Simulation summary

Formula, Space group, Functional, Result
Nb5VW2, I4/mmm, r²SCAN, density of states at the Fermi energy including spin-orbit interaction 1.04 per eV per atom; cohesive energy with SOC 6.44 eV atom⁻¹
V2W4Mo3, P-3m1, r²SCAN, closest W–Mo contact distance 2.69 Å; closest V–W contact distance 2.70 Å
ZrNb(PO4)3, "R3c, rhombohedral", r²SCAN, energy above the convex hull 0.0 meV atom⁻¹; cohesive energy per atom 6.11 eV atom⁻¹; ρ_calc 3.09 g cm⁻³
BaGd2CoO5, "Immm, orthorhombic", r²SCAN+U, average spin moment ms per Gd site including the moments it induces 7 Bohr magnetons; average spin moment ms per Co site including the moments it induces 3 Bohr magnetons